Calculated properties

We ran HSE06 (on a learned potential's structures, which DFT didn't relax again where its forces were small, with any size correction from that potential's own relaxations, and in HSE06's lattice) on Ca2HoTaO6 [P21/c] and found that its energy barrier for interstitial hydrogen migration in three dimensions with the HSE06 hybrid functional is 0.66 eV.